Crystal; System; Method; Remark; Harmonic wavenumber [cm-1]
a-SiO2 surface at a coverage of 4.1 OH/nm²; "band of the Si-O stretch of O bonded to Hf and Si (the lower in wavenumber of 2 such; one mode per cell) at the reacting site after the step (O)2Hf(NEtMe)2* + H2O → (O)2Hf(NEtMe)(OH)* + HNEtMe (earlier: Hf(NEtMe)4 binds at O-H and loses NEtMe as HNEtMe, then the grafted group loses NEtMe as HNEtMe to another O-H), cell covering 1.5 square nanometres"; rev-vdW-DF2; "such values missed their lab check in r2SCAN+rVV10; one small patch, and a learned potential made the glass; the product may have lower forms"; 959